First-principles data

r²SCAN+rVV10 gives the reaction O-H* + O-SnCl3* → (O)2SnCl2* + HCl (later ligand exchange; following O-H* + SnCl4 → O-SnCl3* + HCl; the grafted Sn is bonded to one O and one OH of the surface) on amorphous SiO$_2$ with an areal OH density of 4.1 groups/nm² (cell cross-section 1.45 nm² parallel to the surface) (remark: one patch of a glass that a learned potential made) a Bader charge of the reacting O atom at the transition state of -1.44 e, a Bader charge of the reacting H atom at the transition state of 0.58 e, a Bader charge of the reacting Sn atom at the transition state of 2.31 e and a Bader charge of the reacting Cl atom at the transition state of -0.66 e.